reaction between adsorbed PtCl2(CO)2 and one hydrogen adatom yielding surface-bound PtCl(CO)2 and HCl on the Si-terminated (011) face of PtSi (axes chosen so that b < a < c); RPBE//rev-vdW-DF2 (remark: this method puts whole depositions too far uphill; a pose with a barely broken bond is lower; a bond is so stretched that an adsorbate may be little more than its pieces); ΔE_r (each adsorbed species calculated separately) 0.24 eV
reaction Si2Cl6* → 2 SiCl3* on Si-terminated hexagonal MoSi2(10-11); r2SCAN+rVV10//rev-vdW-DF2 (remark: not checked against measurements); ΔE_r (each adsorbed species calculated separately) -0.82 eV
elementary step SiHCl2* + * → SiCl2* + H* on tetragonal WSi2(112) with Si termination; optB88-vdW//rev-vdW-DF2 (remark: not checked against measurements); ΔE_r (each adsorbed species calculated separately) -0.25 eV
Al(N(CH3)2)2Br* → Al(N(CH3)2)Br* + N(CH3)2* on the Al-terminated Al3Ti(110) surface; r2SCAN+rVV10//rev-vdW-DF2 (remark: this method puts whole depositions too far uphill); ΔE_r (each adsorbed species calculated separately) 0.02 eV
a-SiO2 with a surface OH coverage of 4.1 per nm², reaction O-H* + WCl5 → O-WCl4* + HCl at a full inhibitor layer of (dimethylamino)trimethylsilane (bound by SiMe3(NMe2) + H* → SiC3H9* + C2H7N; 2.8 per nm²), less one molecule per cell,, simulation cell cross-section 1.45 nm²; optB88-vdW//r2SCAN+rVV10 (remark: not checked against measurements; one patch of a glass that a learned potential made; the slab has a lower form); reaction energy from the separated reactants to the adsorbed products -0.57 eV; ΔE_rxn (separated reactants → separated products) 0.00 eV
amorphous Al2O3 with 7.2 OH per nm², reaction O-H* + SiMe3(NMe2) → O-SiMe3* + HNMe2 (SiMe3(NMe2) = (dimethylamino)trimethylsilane), 1.11 nm² cell; r2SCAN+rVV10 (remark: not checked against measurements; one patch of a glass that a learned potential made; the slab has a lower form); ΔE_rxn (separated reactants → separated products) -1.04 eV
the reaction CH3NCH(O)O* → CH3NCHO* + O* on Cu(111); r2SCAN+rVV10//rev-vdW-DF2 (remark: not checked against measurements); ΔE_r (each adsorbed species calculated separately) -1.12 eV
otherwise H-terminated 4H-SiC(11-20), reaction H(g) + CH3* → CH4(g) (abstraction by a radical) at a surface Si atom, H* on an C next to the site, 1.07 nm² cell; r2SCAN+rVV10 (remark: not checked against measurements); ΔE_rxn from the separated reactants to the separated products -1.07 eV
a-HfO2 with a surface OH coverage of 6.7 per nm², reaction O-H* + HfCp2Cl2 → O-Hf(C5H5)Cl2* + CpH (HfCp2Cl2 = dichlorobis(cyclopentadienyl)hafnium) at a full inhibitor layer of butanethiol (bound by BuSH + OH* → C4H9S* + H2O; 3.3 per nm²), simulation cell cross-section 1.19 nm²; ωB97M-V//r2SCAN+rVV10 (remark: not checked against measurements; a surface atom is drawn up, over an unknown barrier; one patch of a glass that a learned potential made); reaction energy from the separated reactants to the adsorbed products 0.41 eV; ΔE_rxn (separated reactants → separated products) 0.66 eV
surface reaction Al(CH3)3(ads) + MoOCl4(ads) → Al(CH3)3Cl(ads) + MoOCl3(ads) on Mo(321); r2SCAN+rVV10//rev-vdW-DF2 (remark: this method puts whole depositions too far uphill); ΔE_r (each adsorbed species calculated separately) -0.33 eV
reaction Ti(CH3)2Cp2* + H* → Ti(CH3)2(Cp)* + CpH* on Si-terminated C54-TiSi2(111); rev-vdW-DF2 (remark: this method puts whole depositions too far uphill); ΔE_r (each adsorbed species calculated separately) 0.09 eV
reaction Ni(acac)2* + H* → Ni(acac)* + Hacac* on Al/Ni-terminated NiAl(110), Hacac: acetylacetone (enol), acac: acetylacetonate; rev-vdW-DF2 (remark: this method puts whole depositions too far uphill); ΔE_r (each adsorbed species calculated separately) 0.13 eV
the reaction H2* → 2 H* on Ni/Si-terminated NiSi(111) precovered with 10.4 Si per nm², 1.16 nm² cell; RPBE//rev-vdW-DF2 (remark: not checked against measurements); ΔE_r (each adsorbed species calculated separately) -1.18 eV
the reaction SiCl* + H* → HCl* + Si* on Rh(111); RPBE//rev-vdW-DF2 (remark: not checked against measurements); ΔE_r (each adsorbed species calculated separately) 1.77 eV
amorphous Si2N2O, reaction Si-N + NH3 → Si-NH2 + H-N of one molecule with one Si-N bond, at one 1.75 Å bond picked as typical, with the attacked Si bonded to 4 N, and the leaving N to 3 Si at angles of 90° and 151° to the bond; PBE0-D3(BJ) on r2SCAN+rVV10 geometries (remark: the same calculation in r2SCAN+rVV10 missed its lab check on reaction energies; a learned potential made the glass); energy of reaction from the separated gas molecule and glass, negative when energetically favored 1.87 eV
reaction Ru(Cp)* → Ru* + (Cp)* on Ru(10-11); rev-vdW-DF2 (remark: this method puts whole depositions too far uphill); ΔE_r (each adsorbed species calculated separately) -0.21 eV